{"formula": "InMe3 adsorbed on α-cristobalite SiO2(101) with 4.9 F per nm²", "case": "intact molecule, surface coverage 0.61 nm^-2", "xc": "r2SCAN+rVV10", "minimum nonbonded In(ads)···F(surf) distance [Å]": 2.70, "maximum change in In–C bond length upon adsorption [Å]": 0.012}